Q: What does r²SCAN+rVV10 give for a (101)-oriented surface of CoTi4Ge3 in I4/mcm (4.4 Å thick film)?
A: The density of states within about 0.2 eV of the Fermi energy is 0.841 states/eV per atom.

Task: estimate the r²SCAN+SOC result for Sc2AuGa3 in P3m1.
Answer: density of states within about 0.2 eV of the Fermi energy 0.225 states/eV per atom

Task: estimate the LDA result for a (001)-oriented surface of PtU in Cmcm (6.0 Å thick film).
Answer: density of states within about 0.2 eV of the Fermi energy 2.645 states/eV per atom, spin polarisation of the electronic states near the Fermi level 33.21 % and maximum atom-resolved spin moment 1.186 μ_B

Q: What does PBEsol give for a (100)-oriented surface of Pd4La2P3 in I-4m2 (6.2 Å thick film)?
A: The density of states within about 0.2 eV of the Fermi energy is 0.467 states/eV per atom.

Q: What does PBEsol give for a (100)-oriented surface of NbTiSi4 in C2/m (13.6 Å thick film)?
A: The density of states within about 0.2 eV of the Fermi energy is 0.574 states/eV per atom.

Task: estimate the HSEsol result for a (110)-oriented surface of ZnAgSc4 in P4/mmm (4.6 Å thick film).
Answer: density of states within about 0.2 eV of the Fermi energy 0.717 states/eV per atom

Task: estimate the HSE12 result for a (110)-oriented surface of Ga3Co4Ge in P4/mmm (8.0 Å thick film).
Answer: density of states within about 0.2 eV of the Fermi energy 0.155 states/eV per atom, spin polarisation of the electronic states near the Fermi level 32.50 % and maximum atom-resolved spin moment 1.866 μ_B

Task: estimate the PBEsol result for a slab model of the (001) surface of Cu5Pt6Sb (slab thickness of about 12 Å, surface indexed in the ordered cell).
Answer: density of states within about 0.2 eV of the Fermi energy 0.478 states/eV per atom